| crystal | symmetry | system | method | maximum eigenvalue of the atom's 3×3 on-site Hessian block (all other atoms frozen) [eV/Å²] | intermediate principal value of the onsite force-constant tensor Φ_ii (all other atoms clamped) [eV/Å²] | on-site force constant along the softest direction (all other atoms fixed) [eV/Å²] |
|---|---|---|---|---|---|---|
| zinc-blende GaAs | F-43m | N on As's site next to Te on As's site, charge +1, Cs symmetry, atom: the defect's N, with 4 Ga as neighbours | DFT (r2SCAN) | 11.3 | 9.65 | 9.49 |
| cubic Y2O3 | - | O_i-O_i complex, charge -2, C1 symmetry, atom: the defect's O nearest to O, with 1 O and 3 Y as neighbours | DFT (r2SCAN) | 26.4 | 15.2 | 4.60 |